- Y3Rh5Ga2 in P4/mbm, #127: r²SCAN Drude plasma energy ħΩ_p 4.03 eV, rms electron group velocity at EF 4.81 ×10⁵ m/s, ρ0λ product 15.7 ×10⁻¹⁶ Ω m², ħω_p,min 3.23 eV, highest plasma frequency ωp in any direction 5.29 eV, best-axis ρλ 8.91 ×10⁻¹⁶ Ω m²
- Ca2PtZn6 in P-3m1, #164: r²SCAN Drude plasma energy ħΩ_p 4.79 eV, rms electron group velocity at EF 6.56 ×10⁵ m/s, ρ0λ product 15.1 ×10⁻¹⁶ Ω m², ħω_p,min 4.54 eV, highest plasma frequency ωp in any direction 4.91 eV, best-axis ρλ 14.8 ×10⁻¹⁶ Ω m²
- CaMg2Pt2 in I4/mmm, #139: r²SCAN Drude plasma energy ħΩ_p 5.43 eV, rms electron group velocity at EF 8.40 ×10⁵ m/s, ρ0λ product 14.6 ×10⁻¹⁶ Ω m², ħω_p,min 4.44 eV, highest plasma frequency ωp in any direction 6.99 eV, best-axis ρλ 9.06 ×10⁻¹⁶ Ω m²
- Ca8Al2Ge in Immm, #71: r²SCAN Drude plasma energy ħΩ_p 1.67 eV, rms electron group velocity at EF 3.19 ×10⁵ m/s, ρ0λ product 59.5 ×10⁻¹⁶ Ω m², ħω_p,min 1.39 eV, highest plasma frequency ωp in any direction 1.88 eV, best-axis ρλ 47.2 ×10⁻¹⁶ Ω m²
- Sr2Cu4InGe3 in P-4m2: r²SCAN Drude plasma energy ħΩ_p 5.22 eV, rms electron group velocity at EF 7.04 ×10⁵ m/s, ρ0λ product 13.2 ×10⁻¹⁶ Ω m², ħω_p,min 4.46 eV, highest plasma frequency ωp in any direction 5.56 eV, best-axis ρλ 11.6 ×10⁻¹⁶ Ω m²
- Ba2Ag4In3Sn in P-4m2, #115: r²SCAN Drude plasma energy ħΩ_p 4.04 eV, rms electron group velocity at EF 5.57 ×10⁵ m/s, ρ0λ product 18.2 ×10⁻¹⁶ Ω m², ħω_p,min 1.70 eV, highest plasma frequency ωp in any direction 4.80 eV, best-axis ρλ 13.0 ×10⁻¹⁶ Ω m²
- HfFeIr4Zn2 in P4/mmm: r²SCAN Drude plasma energy ħΩ_p 3.61 eV, rms electron group velocity at EF 6.26 ×10⁵ m/s, ρ0λ product 24.3 ×10⁻¹⁶ Ω m², ħω_p,min 3.51 eV, highest plasma frequency ωp in any direction 3.66 eV, best-axis ρλ 23.7 ×10⁻¹⁶ Ω m²
- Ca4Au2Bi5 in P2/m, #10: r2SCAN+rVV10 Drude plasma energy ħΩ_p 5.19 eV, rms electron group velocity at EF 8.67 ×10⁵ m/s, ρ0λ product 17.2 ×10⁻¹⁶ Ω m², ħω_p,min 3.01 eV, highest plasma frequency ωp in any direction 7.61 eV, best-axis ρλ 9.31 ×10⁻¹⁶ Ω m²
- V2CrNi in P4/mmm: r²SCAN Drude plasma energy ħΩ_p 3.67 eV, rms electron group velocity at EF 3.40 ×10⁵ m/s, ρ0λ product 13.4 ×10⁻¹⁶ Ω m², ħω_p,min 3.26 eV, highest plasma frequency ωp in any direction 3.86 eV, best-axis ρλ 11.9 ×10⁻¹⁶ Ω m²
- Sc2Nb4Si3C3 in C2/c, #15: r²SCAN Drude plasma energy ħΩ_p 3.29 eV, rms electron group velocity at EF 4.08 ×10⁵ m/s, ρ0λ product 20.1 ×10⁻¹⁶ Ω m², ħω_p,min 2.54 eV, highest plasma frequency ωp in any direction 3.64 eV, best-axis ρλ 17.4 ×10⁻¹⁶ Ω m²
- TiNiRhCu in Pmmm, #47: r²SCAN Drude plasma energy ħΩ_p 2.70 eV, rms electron group velocity at EF 4.12 ×10⁵ m/s, ρ0λ product 32.6 ×10⁻¹⁶ Ω m², ħω_p,min 2.40 eV, highest plasma frequency ωp in any direction 2.98 eV, best-axis ρλ 28.8 ×10⁻¹⁶ Ω m²
- MgRh6Ir in Fm-3m, #225: r²SCAN Drude plasma energy ħΩ_p 7.46 eV, rms electron group velocity at EF 5.90 ×10⁵ m/s, ρ0λ product 5.53 ×10⁻¹⁶ Ω m²
- La2PdCu3Ge4 in P-4m2, #115: r²SCAN Drude plasma energy ħΩ_p 4.12 eV, rms electron group velocity at EF 5.49 ×10⁵ m/s, ρ0λ product 17.2 ×10⁻¹⁶ Ω m², ħω_p,min 3.45 eV, highest plasma frequency ωp in any direction 4.42 eV, best-axis ρλ 14.9 ×10⁻¹⁶ Ω m²
- Ti6Zn5Al in Cmmm, #65: r²SCAN Drude plasma energy ħΩ_p 2.45 eV, rms electron group velocity at EF 2.36 ×10⁵ m/s, ρ0λ product 20.3 ×10⁻¹⁶ Ω m², ħω_p,min 2.42 eV, highest plasma frequency ωp in any direction 2.48 eV, best-axis ρλ 20.0 ×10⁻¹⁶ Ω m²
- VMnSi in P-62m: r²SCAN Drude plasma energy ħΩ_p 1.71 eV, rms electron group velocity at EF 1.44 ×10⁵ m/s, ρ0λ product 26.9 ×10⁻¹⁶ Ω m², ħω_p,min 1.47 eV, highest plasma frequency ωp in any direction 2.11 eV, best-axis ρλ 20.3 ×10⁻¹⁶ Ω m²
- LaGaSn in P3m1, #156: r²SCAN Drude plasma energy ħΩ_p 1.04 eV, rms electron group velocity at EF 5.65 ×10⁵ m/s, ρ0λ product 270 ×10⁻¹⁶ Ω m², ħω_p,min 0.85 eV, highest plasma frequency ωp in any direction 1.12 eV, best-axis ρλ 237 ×10⁻¹⁶ Ω m²
- CoPd5As in P4/mmm: r²SCAN Drude plasma energy ħΩ_p 4.66 eV, rms electron group velocity at EF 6.57 ×10⁵ m/s, ρ0λ product 16.3 ×10⁻¹⁶ Ω m², ħω_p,min 4.62 eV, highest plasma frequency ωp in any direction 4.74 eV, best-axis ρλ 16.1 ×10⁻¹⁶ Ω m²
- Sr5Ca6 in Immm, #71: r²SCAN Drude plasma energy ħΩ_p 1.70 eV, rms electron group velocity at EF 2.54 ×10⁵ m/s, ρ0λ product 49.0 ×10⁻¹⁶ Ω m², ħω_p,min 1.50 eV, highest plasma frequency ωp in any direction 1.99 eV, best-axis ρλ 38.2 ×10⁻¹⁶ Ω m²
- LiLa2Ir4Ge3 in P-4m2, #115: r²SCAN Drude plasma energy ħΩ_p 3.26 eV, rms electron group velocity at EF 4.13 ×10⁵ m/s, ρ0λ product 20.3 ×10⁻¹⁶ Ω m², ħω_p,min 2.87 eV, highest plasma frequency ωp in any direction 3.44 eV, best-axis ρλ 18.3 ×10⁻¹⁶ Ω m²
- Ag2SbAsS4 in Imma, #74: r²SCAN Drude plasma energy ħΩ_p 0.46 eV, rms electron group velocity at EF 2.62 ×10⁵ m/s, ρ0λ product 662 ×10⁻¹⁶ Ω m², ħω_p,min 0.35 eV, highest plasma frequency ωp in any direction 0.59 eV, best-axis ρλ 435 ×10⁻¹⁶ Ω m²
- RhPt2Cu in I4/mmm, #139: r²SCAN Drude plasma energy ħΩ_p 4.69 eV, rms electron group velocity at EF 3.31 ×10⁵ m/s, ρ0λ product 9.71 ×10⁻¹⁶ Ω m², ħω_p,min 3.36 eV, highest plasma frequency ωp in any direction 5.23 eV, best-axis ρλ 8.26 ×10⁻¹⁶ Ω m²
- Ba2PtGa in P21/m, #11: r²SCAN Drude plasma energy ħΩ_p 2.98 eV, rms electron group velocity at EF 3.62 ×10⁵ m/s, ρ0λ product 22.2 ×10⁻¹⁶ Ω m², ħω_p,min 1.85 eV, highest plasma frequency ωp in any direction 4.31 eV, best-axis ρλ 12.4 ×10⁻¹⁶ Ω m²
- Sr3Y4Te8 in C2/m, #12: r2SCAN+rVV10 Drude plasma energy ħΩ_p 2.96 eV, rms electron group velocity at EF 6.40 ×10⁵ m/s, ρ0λ product 36.2 ×10⁻¹⁶ Ω m², ħω_p,min 2.77 eV, highest plasma frequency ωp in any direction 3.11 eV, best-axis ρλ 33.6 ×10⁻¹⁶ Ω m²
- Mn3SiN in Cmcm, #63: r²SCAN Drude plasma energy ħΩ_p 2.11 eV, rms electron group velocity at EF 2.01 ×10⁵ m/s, ρ0λ product 24.5 ×10⁻¹⁶ Ω m², ħω_p,min 1.88 eV, highest plasma frequency ωp in any direction 2.31 eV, best-axis ρλ 22.6 ×10⁻¹⁶ Ω m²
- ordered Hf0.5Ti1.5Al in P-3m1, #164: r²SCAN Drude plasma energy ħΩ_p 3.37 eV, rms electron group velocity at EF 2.84 ×10⁵ m/s, ρ0λ product 12.8 ×10⁻¹⁶ Ω m², ħω_p,min 3.05 eV, highest plasma frequency ωp in any direction 3.93 eV, best-axis ρλ 10.0 ×10⁻¹⁶ Ω m²
- Ti4ZnC3 in P63/mmc: r²SCAN Drude plasma energy ħΩ_p 3.26 eV, rms electron group velocity at EF 4.41 ×10⁵ m/s, ρ0λ product 21.0 ×10⁻¹⁶ Ω m², ħω_p,min 1.77 eV, highest plasma frequency ωp in any direction 3.79 eV, best-axis ρλ 16.0 ×10⁻¹⁶ Ω m²
- Y6ZnTe5 in C2/m, #12: r2SCAN+rVV10 Drude plasma energy ħΩ_p 3.20 eV, rms electron group velocity at EF 5.57 ×10⁵ m/s, ρ0λ product 27.2 ×10⁻¹⁶ Ω m², ħω_p,min 3.05 eV, highest plasma frequency ωp in any direction 3.35 eV, best-axis ρλ 24.6 ×10⁻¹⁶ Ω m²
- Am2MoN4 in Fddd, #70: r²SCAN Drude plasma energy ħΩ_p 1.02 eV, rms electron group velocity at EF 1.08 ×10⁵ m/s, ρ0λ product 57.5 ×10⁻¹⁶ Ω m², ħω_p,min 0.74 eV, highest plasma frequency ωp in any direction 1.22 eV, best-axis ρλ 43.0 ×10⁻¹⁶ Ω m²
- Ba3Pt2Cu in Pnma, #62: r²SCAN Drude plasma energy ħΩ_p 1.77 eV, rms electron group velocity at EF 2.53 ×10⁵ m/s, ρ0λ product 41.9 ×10⁻¹⁶ Ω m², ħω_p,min 1.75 eV, highest plasma frequency ωp in any direction 1.80 eV, best-axis ρλ 40.1 ×10⁻¹⁶ Ω m²
- Nb6Mo2Ga in P-3m1, #164: r²SCAN Drude plasma energy ħΩ_p 3.54 eV, rms electron group velocity at EF 3.71 ×10⁵ m/s, ρ0λ product 15.8 ×10⁻¹⁶ Ω m², ħω_p,min 3.46 eV, highest plasma frequency ωp in any direction 3.70 eV, best-axis ρλ 14.9 ×10⁻¹⁶ Ω m²
- Sc3SnCN in P-3m1: r²SCAN Drude plasma energy ħΩ_p 3.83 eV, rms electron group velocity at EF 5.27 ×10⁵ m/s, ρ0λ product 21.6 ×10⁻¹⁶ Ω m², ħω_p,min 0.25 eV, highest plasma frequency ωp in any direction 4.68 eV, best-axis ρλ 14.4 ×10⁻¹⁶ Ω m²
- hexagonal ReB2: r²SCAN Drude plasma energy ħΩ_p 6.27 eV, rms electron group velocity at EF 8.33 ×10⁵ m/s, ρ0λ product 11.1 ×10⁻¹⁶ Ω m², ħω_p,min 4.62 eV, highest plasma frequency ωp in any direction 8.67 eV, best-axis ρλ 6.33 ×10⁻¹⁶ Ω m²